Q: What does ωB97M-V/SMD//B3LYP-D4 give for the intermediate in the aqueous cleavage of the Si-N bond of Si(NH2)3-NH2 (a cluster model of silicon nitride) by HF (4 further explicit waters, etchant at 1 mol/L, associative path; at this point: adduct)?
A: The Wiberg bond index of the Si–N bond to the leaving group is 0.41, the IAO partial charge of the central Si is 1.78 e, the charge of the departing N atom in the intrinsic atomic orbital basis is -0.78 e and the new-bond Si–F Wiberg index is 0.48.

Task: estimate the ωB97M-V/SMD//B3LYP-D4 result for the fourth transition structure for aqueous-phase cleavage of Si-N in SiF3-N(SiH3)2 by OH⁻ ion, as a cluster model of silicon nitride (6 further explicit waters, etchant at 1 mol/L, associative path; at this point: Si-N breaks).
Answer: Wiberg bond index of the Si–N bond to the leaving group 0.16, IAO partial charge of the central Si 1.95 e and charge of the departing N atom in the intrinsic atomic orbital basis -1.14 e

Task: estimate the ωB97M-V/SMD//B3LYP-D4 result for the third intermediate in the aqueous cleavage of the Si-N bond of SiCl(OH)2-NHSiH3 (a cluster model of nitride with leftover Cl) by HF with H3PO4 (3 further explicit waters, etchant at 1 mol/L, its parts already together, associative path; at this point: adduct).
Answer: Wiberg bond index of the Si–N bond to the leaving group 0.45, IAO partial charge of the central Si 1.73 e, charge of the departing N atom in the intrinsic atomic orbital basis -0.91 e and new-bond Si–F Wiberg index 0.51

Q: What does ωB97M-V/SMD//B3LYP-D4 give for the third intermediate in the aqueous cleavage of the Si-N bond of Si(NH2)2F-N(SiH3)2 (a cluster model of silicon nitride) by H3PO4 with H3O⁺ (3 further explicit waters, etchant at 1 mol/L, its parts already together, associative path; at this point: adduct)?
A: The Wiberg bond index of the Si–N bond to the leaving group is 0.64, the IAO partial charge of the central Si is 1.79 e and the charge of the departing N atom in the intrinsic atomic orbital basis is -1.33 e.